Calculated properties

Calculations on the reaction Si-O + NH3 → Si-NH2 + H-O of one molecule with one Si-O bond in amorphous La₂Si₂O₇ network (at one 1.61 Å bond picked as typical, with the attacked Si bonded to 4 O, and the leaving O to 1 Si and 2 La at angles of 95° and 139° to the bond) with transition-state theory on r²SCAN+rVV10 (remark: not checked against measurements; a learned potential made the glass; other bonds change too; may be several orders of magnitude too high; the search is unsure in glasses with a metal; includes the molecule's move from another atom, where it may react more easily; the attacked bond doesn't fully break; no tunnelling or back reaction) yield a log10 of the rate constant in s⁻¹ (once the molecule is beside the bond, 25 °C) of -20.5.
With r²SCAN+rVV10 + harmonic transition-state theory on rescaled rev-vdW-DF2 geometries and vibrations, we obtain for penetration of atomic nitrogen into the aluminum-terminated (110) surface of Al₃Ta (the most weakly bound atom of an adsorbed layer of 4.3 N atoms/nm² (3 per cell), with the others left on the surface, from its most stable site on the surface to that up to 2.15 Å deep) (remark: not checked against measurements) a log10 of the rate constant in s⁻¹ (200 °C) of -0.2, a log10 of the rate constant in s⁻¹ (300 °C) of 2.2 and a log10 of the rate constant in s⁻¹ (400 °C) of 3.8.
Calculations on the reaction Sn-O + NH3 → Sn-NH2 + H-O of one molecule with one Sn-O bond in amorphous ZnSnO₃ network (at one 2.04 Å bond picked as typical, with the attacked Sn bonded to 6 O, and the leaving O to 2 Sn and 1 Zn at angles of 127° and 128° to the bond) with transition-state theory on r²SCAN+rVV10 (remark: not checked against measurements; a learned potential made the glass; other bonds change too; the search is unsure in glasses with a metal; includes the molecule's move from another atom, where it may react more easily; rough, as the saddle's unstable mode wasn't resolved; a higher saddle may lie on the way; no tunnelling or back reaction) yield a log10 of the rate constant in s⁻¹ (once the molecule is beside the bond, 400 °C) of 4.3 and a log10 of the rate constant in s⁻¹ (once the molecule is beside the bond, 900 °C) of 7.9.
Calculations on bulkward diffusion of H at ε-TaN(101̄1) (N termination) (1.2 H atoms/nm², from its most stable site on the surface to that up to 2.15 Å deep, no tunneling) with rev-vdW-DF2 + harmonic transition-state theory (remark: not checked against measurements) yield a log10 of the rate constant in s⁻¹ (200 °C) of -1.6, a log10 of the rate constant in s⁻¹ (300 °C) of 0.9 and a log10 of the rate constant in s⁻¹ (400 °C) of 2.8.
With RPBE + harmonic transition-state theory on rescaled rev-vdW-DF2 geometries and vibrations, we obtain for inward diffusion of H at the Ru(10-11) surface (1.5 H atoms/nm², from its most stable site up to 2.15 Å deep to that 2.15 to 4.3 Å deep, no tunneling) (remark: the same calculation in rev-vdW-DF2 missed its lab check) a log10 of the rate constant in s⁻¹ (200 °C) of 8.5, a log10 of the rate constant in s⁻¹ (300 °C) of 9.3 and a log10 of the rate constant in s⁻¹ (400 °C) of 9.8.
Calculations on penetration of atomic nitrogen into the scandium-terminated (010) surface of ScSi (axes c < a < b, the most weakly bound atom of an adsorbed layer of 10.3 N atoms/nm² (6 per cell), with the others left on the surface, from its most stable site up to 2.15 Å deep to that 2.15 to 4.3 Å deep) with r²SCAN+rVV10 + harmonic transition-state theory on rescaled rev-vdW-DF2 geometries and vibrations (remark: not checked against measurements) yield a log10 of the rate constant in s⁻¹ (200 °C) of -3.3, a log10 of the rate constant in s⁻¹ (300 °C) of -0.4 and a log10 of the rate constant in s⁻¹ (400 °C) of 1.6.
Calculations on inward hopping of O at the W (100) facet (1.2 O atoms/nm², from its most stable site on the surface to that up to 2.15 Å deep) with RPBE + harmonic transition-state theory on rescaled rev-vdW-DF2 geometries and vibrations (remark: the same calculation in rev-vdW-DF2 missed its lab check) yield a log10 of the rate constant in s⁻¹ (200 °C) of -40.8, a log10 of the rate constant in s⁻¹ (300 °C) of -31.5 and a log10 of the rate constant in s⁻¹ (400 °C) of -25.0.
With RPBE + harmonic transition-state theory on rescaled rev-vdW-DF2 geometries and vibrations, we obtain for inward diffusion of H at the Si-terminated PtSi(011) surface (axes b < a < c, the most weakly bound atom of an adsorbed layer of 10.1 H atoms/nm² (8 per cell), with the others left on the surface, from its most stable site up to 2.37 Å deep to that 2.37 to 4.73 Å deep, no tunneling) (remark: not checked against measurements) a log10 of the rate constant in s⁻¹ (200 °C) of 8.5, a log10 of the rate constant in s⁻¹ (300 °C) of 9.3 and a log10 of the rate constant in s⁻¹ (400 °C) of 9.8.
With BEEF-vdW + harmonic transition-state theory on rescaled rev-vdW-DF2 geometries and vibrations, we obtain for inward diffusion of P at the Pd(111) surface (1.7 P atoms/nm², from its most stable site up to 2.15 Å deep to that 2.15 to 4.3 Å deep) (remark: not checked against measurements) a log10 of the rate constant in s⁻¹ (200 °C) of -17.1, a log10 of the rate constant in s⁻¹ (300 °C) of -11.9 and a log10 of the rate constant in s⁻¹ (400 °C) of -8.2.
With transition-state theory on r²SCAN+rVV10, we obtain for the reaction Te-O + H2O → Te-OH + H-O of one molecule with one Te-O bond in amorphous TeO₂ network (at one 2.11 Å bond picked for a low transition state, with the attacked Te bonded to 4 O, and the leaving O to 2 Te at an angle of 125° to the bond) (remark: not checked against measurements; a learned potential made the glass; other bonds change too; may be several orders of magnitude too high; no tunnelling or back reaction) a log10 of the rate constant in s⁻¹ (once the molecule is beside the bond, 25 °C) of 4.6 and a log10 of the rate per bond in s⁻¹ (in equilibrium with the gas at 1 bar, 25 °C) of 4.0.
With rev-vdW-DF2 + harmonic transition-state theory, we obtain for N diffusing outward at the Al-terminated γ-phase TiAl(110) surface (indices of the four-atom cell, the most weakly bound atom of an adsorbed layer of 4.4 N atoms/nm² (3 per cell), with the others left on the surface, from its most stable site 2.15 to 5 Å deep to that up to 2.15 Å deep) (remark: not checked against measurements; the shallow and deep sites lie at nearly one depth) a log10 of the rate constant in s⁻¹ (200 °C) of -9.9, a log10 of the rate constant in s⁻¹ (300 °C) of -5.9 and a log10 of the rate constant in s⁻¹ (400 °C) of -3.1.
With rev-vdW-DF2 + harmonic transition-state theory, we obtain for outward migration of oxygen at Pt(111) (the most weakly bound atom of an adsorbed layer of 10.6 O atoms/nm² (5 per cell), with the others left on the surface, from its most stable site up to 2.15 Å deep to that on the surface) (remark: not checked against measurements; the layer reconstructs the surface, and other reconstructions may be lower) a log10 of the rate constant in s⁻¹ (200 °C) of 3.4, a log10 of the rate constant in s⁻¹ (300 °C) of 5.1 and a log10 of the rate constant in s⁻¹ (400 °C) of 6.3.
Calculations on outward migration of hydrogen at the Si/Ti-terminated (0001) surface of Ti₅Si₃ (2.1 H atoms/nm², from its most stable site 2.15 to 4.3 Å deep to that up to 2.15 Å deep, no tunneling) with RPBE + harmonic transition-state theory on rescaled rev-vdW-DF2 geometries and vibrations (remark: not checked against measurements) yield a log10 of the rate constant in s⁻¹ (200 °C) of 8.5, a log10 of the rate constant in s⁻¹ (300 °C) of 9.2 and a log10 of the rate constant in s⁻¹ (400 °C) of 9.8.
Calculations on the reaction Sn-O + H2 → Sn-H + H-O of one molecule with one Sn-O bond in amorphous SnO₂ network (at one 2.05 Å bond picked for a low transition state, with the attacked Sn bonded to 5 O, and the leaving O to 3 Sn at angles of 102° and 131° to the bond) with transition-state theory on r²SCAN+rVV10 (remark: not checked against measurements; a learned potential made the glass; other bonds change too; may be several orders of magnitude too high; the search is unsure in glasses with a metal; reducing the cations instead may be far more favourable; the H passes by way of another atom; the attacked bond doesn't fully break; no tunnelling or back reaction) yield a log10 of the rate constant in s⁻¹ (once the molecule is beside the bond, 25 °C) of 10.7 and a log10 of the rate per bond in s⁻¹ (in equilibrium with the gas at 1 bar, 25 °C) of -3.2.
Calculations on O diffusion into the Ni/Si-terminated NiSi(010) surface (axes b < a < c, 1.7 O atoms/nm², from its most stable site up to 2.15 Å deep to that 2.15 to 4.3 Å deep) with RPBE + harmonic transition-state theory on rescaled rev-vdW-DF2 geometries and vibrations (remark: not checked against measurements; rough, as the saddle is mainly a motion of other atoms; the saddle leads to a state with a displaced host atom) yield a log10 of the rate constant in s⁻¹ (200 °C) of 6.7, a log10 of the rate constant in s⁻¹ (300 °C) of 7.8 and a log10 of the rate constant in s⁻¹ (400 °C) of 8.6.
With RPBE + harmonic transition-state theory on rescaled rev-vdW-DF2 geometries and vibrations, we obtain for outdiffusion of nitrogen at the ZrSi₂(021) surface with Si termination (axes c < a < b, the most weakly bound atom of an adsorbed layer of 9.8 N atoms/nm² (6 per cell), with the others left on the surface, from its most stable site 2.58 to 5.16 Å deep to that up to 2.58 Å deep) (remark: not checked against measurements; the layer reconstructs the surface, and other reconstructions may be lower) a log10 of the rate constant in s⁻¹ (200 °C) of 7.9, a log10 of the rate constant in s⁻¹ (300 °C) of 8.8 and a log10 of the rate constant in s⁻¹ (400 °C) of 9.5.
Calculations on H out-diffusion at the Si-terminated C49-TiSi₂(021) surface (axes a < c < b, the most weakly bound atom of an adsorbed layer of 9.8 H atoms/nm² (8 per cell), with the others left on the surface, from its most stable site 2.37 to 4.73 Å deep to that up to 2.37 Å deep, no tunneling) with BEEF-vdW + harmonic transition-state theory on rescaled rev-vdW-DF2 geometries and vibrations (remark: not checked against measurements; the real surface would probably be partly covered by its own adatoms; metastable, as a structure with another adatom moved lies lower; a lower minimum on the inner side makes the barrier from there higher; the saddle leads to a state with another adatom moved) yield a log10 of the rate constant in s⁻¹ (200 °C) of 13.0, a log10 of the rate constant in s⁻¹ (300 °C) of 13.1 and a log10 of the rate constant in s⁻¹ (400 °C) of 13.1.
Calculations on outward migration of nitrogen at the Al/Ir-terminated (110) surface of IrAl (the most weakly bound atom of an adsorbed layer of 5.9 N atoms/nm² (3 per cell), with the others left on the surface, from its most stable site 2.15 to 4.3 Å deep to that up to 2.15 Å deep) with rev-vdW-DF2 + harmonic transition-state theory (remark: not checked against measurements; the layer reconstructs the surface, and other reconstructions may be lower; a whole plane shifted sideways, so it may depend on the slab's size) yield a log10 of the rate constant in s⁻¹ (200 °C) of 2.4, a log10 of the rate constant in s⁻¹ (300 °C) of 4.2 and a log10 of the rate constant in s⁻¹ (400 °C) of 5.5.
Calculations on outward diffusion of O at the Ni-terminated δ-Ni₂Si(100) surface (axes b < a < c, 1.9 O atoms/nm², from its most stable site up to 2.15 Å deep to that on the surface) with r²SCAN+rVV10 + harmonic transition-state theory on rescaled rev-vdW-DF2 geometries and vibrations (remark: not checked against measurements; a whole plane shifted sideways, so it may depend on the slab's size) yield a log10 of the rate constant in s⁻¹ (200 °C) of 10.5, a log10 of the rate constant in s⁻¹ (300 °C) of 10.9 and a log10 of the rate constant in s⁻¹ (400 °C) of 11.3.
Calculations on penetration of atomic phosphorus into the silicon-terminated (111) surface of CoSi₂ (2.0 P atoms/nm², from its most stable site on the surface to that up to 2.58 Å deep) with RPBE + harmonic transition-state theory on rescaled rev-vdW-DF2 geometries and vibrations (remark: not checked against measurements; the thin clean slab is slightly more stable with its upper planes slid; the saddle leads to a state with a displaced host atom) yield a log10 of the rate constant in s⁻¹ (200 °C) of -21.2, a log10 of the rate constant in s⁻¹ (300 °C) of -15.3 and a log10 of the rate constant in s⁻¹ (400 °C) of -11.2.
With BEEF-vdW + harmonic transition-state theory on rescaled rev-vdW-DF2 geometries and vibrations, we obtain for penetration of atomic fluorine into the silicon-terminated (110) surface of Mo₃Si (the most weakly bound atom of an adsorbed layer of 10.3 F atoms/nm² (7 per cell), with the others left on the surface, from its most stable site up to 2.15 Å deep to that 2.15 to 4.3 Å deep) (remark: not checked against measurements) a log10 of the rate constant in s⁻¹ (200 °C) of 12.7, a log10 of the rate constant in s⁻¹ (300 °C) of 12.7 and a log10 of the rate constant in s⁻¹ (400 °C) of 12.8.
Calculations on the reaction Zn-O + H2 → Zn-H + H-O of one molecule with one Zn-O bond in amorphous InGaZnO4 (at one 1.99 Å bond picked as typical, with the attacked Zn bonded to 4 O, and the leaving O to 3 Zn and 1 In at angles of 107°, 108° and 126° to the bond) with transition-state theory on r²SCAN+rVV10 (remark: not checked against measurements; a learned potential made the glass; other bonds change too; the search is unsure in glasses with a metal; reducing the cations instead may be far more favourable; no tunnelling or back reaction) yield a log10 of the rate constant in s⁻¹ (once the molecule is beside the bond, 400 °C) of 7.7, a log10 of the rate per bond in s⁻¹ (in equilibrium with the gas at 1 bar, 400 °C) of -5.0, a log10 of the rate constant in s⁻¹ (once the molecule is beside the bond, 900 °C) of 9.9 and a log10 of the rate per bond in s⁻¹ (in equilibrium with the gas at 1 bar, 900 °C) of 0.0.
With r²SCAN+rVV10 + harmonic transition-state theory on rescaled rev-vdW-DF2 geometries and vibrations, we obtain for inward diffusion of H at the Si-terminated MnP-type RhSi(011) surface (axes b < a < c, the most weakly bound atom of an adsorbed layer of 10.1 H atoms/nm² (8 per cell), with the others left on the surface, from its most stable site on the surface to that up to 2.15 Å deep, no tunneling) (remark: not checked against measurements) a log10 of the rate constant in s⁻¹ (200 °C) of 0.8, a log10 of the rate constant in s⁻¹ (300 °C) of 2.9 and a log10 of the rate constant in s⁻¹ (400 °C) of 4.4.
With r²SCAN+rVV10 + harmonic transition-state theory on rescaled rev-vdW-DF2 geometries and vibrations, we obtain for inward hopping of C at the Mo (100) facet (1.3 C atoms/nm², from its most stable site on the surface to that up to 2.15 Å deep) (remark: the same calculation in rev-vdW-DF2 missed its lab check) a log10 of the rate constant in s⁻¹ (200 °C) of -30.7, a log10 of the rate constant in s⁻¹ (300 °C) of -23.1 and a log10 of the rate constant in s⁻¹ (400 °C) of -17.7.
Calculations on inward hopping of S at the Cu (100) facet (1.7 S atoms/nm², from its most stable site on the surface to that 2.15 to 4.3 Å deep) with BEEF-vdW + harmonic transition-state theory on rescaled rev-vdW-DF2 geometries and vibrations (remark: not checked against measurements; the saddle leads to a state with a displaced host atom) yield a log10 of the rate constant in s⁻¹ (200 °C) of -29.2, a log10 of the rate constant in s⁻¹ (300 °C) of -21.9 and a log10 of the rate constant in s⁻¹ (400 °C) of -16.8.
Calculations on the reaction Si-N + H2S → Si-SH + H-N of one molecule with one Si-N bond in amorphous SiOCN with 11 at.% H (Si₄₀O₄₀N₁₈C₁₀H₁₄ model) (at one 1.74 Å bond picked as typical, with the attacked Si bonded to 3 O and 1 N, and the leaving N to 1 H and 2 Si at angles of 107° and 139° to the bond) with transition-state theory on r²SCAN+rVV10 (remark: not checked against measurements; the glass is a bond-switching model; may be several orders of magnitude too high; the attacked bond doesn't fully break; no tunnelling or back reaction) yield a log10 of the rate constant in s⁻¹ (once the molecule is beside the bond, 25 °C) of -32.1 and a log10 of the rate per bond in s⁻¹ (in equilibrium with the gas at 1 bar, 25 °C) of -33.1.
With transition-state theory on r²SCAN+rVV10, we obtain for the reaction Al-O + H2 → Al-H + H-O of one molecule with one Al-O bond in amorphous LaAlO3 (at one 1.76 Å bond picked for a low transition state, with the attacked Al bonded to 4 O, and the leaving O to 1 Al and 3 La at angles of 84°, 123° and 131° to the bond) (remark: not checked against measurements; a learned potential made the glass; other bonds change too; the search is unsure in glasses with a metal; includes the molecule's move from another atom, where it may react more easily; the attacked bond doesn't fully break; a higher saddle may lie on the way; no tunnelling or back reaction) a log10 of the rate constant in s⁻¹ (once the molecule is beside the bond, 400 °C) of 6.4 and a log10 of the rate constant in s⁻¹ (once the molecule is beside the bond, 900 °C) of 8.8.
With BEEF-vdW + harmonic transition-state theory on rescaled rev-vdW-DF2 geometries and vibrations, we obtain for outward migration of boron at the Ir(211) stepped surface (1.4 B atoms/nm², from its most stable site up to 2.15 Å deep to that on the surface) (remark: not checked against measurements; the saddle leads to a state with a displaced host atom) a log10 of the rate constant in s⁻¹ (200 °C) of 6.5, a log10 of the rate constant in s⁻¹ (300 °C) of 7.6 and a log10 of the rate constant in s⁻¹ (400 °C) of 8.4.
Calculations on outward F diffusion at the Si-terminated (112) surface of tetragonal WSi₂ (the most weakly bound atom of an adsorbed layer of 4.8 F atoms/nm² (4 per cell), with the others left on the surface, from its most stable site up to 2.15 Å deep to that on the surface) with rev-vdW-DF2 + harmonic transition-state theory (remark: not checked against measurements; a host atom moved far off its site; the saddle leads to a state with another adatom moved) yield a log10 of the rate constant in s⁻¹ (200 °C) of 2.3, a log10 of the rate constant in s⁻¹ (300 °C) of 4.2 and a log10 of the rate constant in s⁻¹ (400 °C) of 5.5.
Calculations on outward migration of carbon at Ti(0001) (1.9 C atoms/nm², from its most stable site up to 2.15 Å deep to that on the surface) with r²SCAN+rVV10 + harmonic transition-state theory on rescaled rev-vdW-DF2 geometries and vibrations (remark: the same calculation in rev-vdW-DF2 missed its lab check; magnetic, but relaxed without spin) yield a log10 of the rate constant in s⁻¹ (200 °C) of 3.6, a log10 of the rate constant in s⁻¹ (300 °C) of 5.3 and a log10 of the rate constant in s⁻¹ (400 °C) of 6.5.
Calculations on the reaction S-S + CH3OH → S-OCH3 + H-S of one molecule with one S-S bond in amorphous GeS₂ network (at one 2.06 Å bond picked for a low transition state, with the attacked S bonded to 1 S and 1 Ge, and the leaving S to 1 S and 1 Ge at an angle of 100° to the bond) with transition-state theory on r²SCAN+rVV10 (remark: not checked against measurements; a learned potential made the glass; other bonds change too; may be several orders of magnitude too high; the highest of 2 saddles; a higher saddle may lie on the way; no tunnelling or back reaction) yield a log10 of the rate constant in s⁻¹ (once the molecule is beside the bond, 25 °C) of -36.4 and a log10 of the rate per bond in s⁻¹ (in equilibrium with the gas at 1 bar, 25 °C) of -36.4.
With r²SCAN+rVV10 + harmonic transition-state theory on rescaled rev-vdW-DF2 geometries and vibrations, we obtain for outward B migration at ferromagnetic Ni(111) (2.1 B atoms/nm², from its most stable site 2.15 to 4.3 Å deep to that up to 2.15 Å deep) (remark: not checked against measurements) a log10 of the rate constant in s⁻¹ (200 °C) of -3.5, a log10 of the rate constant in s⁻¹ (300 °C) of -0.5 and a log10 of the rate constant in s⁻¹ (400 °C) of 1.5.